crystal  case  functional  remark  result
uncovered (100) face of copper  Mg atom (in C5H5Mg; bonded to 5 C, and to 4 Cu of the surface) of reacted MgCp2 (split into C5H5Mg (on Cu) and C5H5 (on Cu)), adsorbed at an areal density of 0.99/nm²  RPBE ΔSCF on r²SCAN+rVV10 geometries  not checked against measurements; other products may be lower  core-level Mg 2p3/2 binding-energy shift (relative to Mg bonded to 10 C in gaseous MgCp2, after adding the adsorbate-free surface's work function) -2.29 eV
clean MgO(100)  surface Mg atom (bonded to 5 O, and to N of the adsorbate; 0.2 Å above the adsorbate-free surface's top heavy atom; one of 3 alike) beside intact adsorbed Zr(NMe2)4, adsorbed at an areal density of 0.71/nm²  HSE06 ΔSCF on r²SCAN+rVV10 geometries  its lab check passed, but had no case like this  core-level Mg 2p3/2 binding-energy shift (relative to the substrate's own line) 0.41 eV